Q: What does HSE06-D3(BJ)//r²SCAN+rVV10 give for MoCl5 adsorbed on a full inhibitor layer of 1-octanethiol (bound by OctSH + OH* → C8H17S* + H2O; 4.5 per nm²) on amorphous Al2O3 with 7.2 OH per nm² (1.11 nm² cell) (remark: not checked against measurements; its electronic state is in doubt; one patch of a glass that a learned potential made; the slab has a lower form)?
A: The energy change on adsorption of the intact molecule (negative if bound) is -0.54 eV.